Sc2C (R-3m, #166) by MS-B86bl -> density of states within about 0.4 eV of the Fermi level 0.595 states/eV per atom
Mg3ZnY2Si4 (Fmmm, #69) by HSE12 -> density of states within about 0.4 eV of the Fermi level 0.229 states/eV per atom, shear modulus (Hill average) 46.45 GPa, Young's modulus (Hill average) 116.4 GPa, highest zone-centre vibration of the computed cell 492.8 cm⁻¹, Poisson's ratio (Hill average) 0.253, longitudinal speed of sound in a polycrystal 6.187 km/s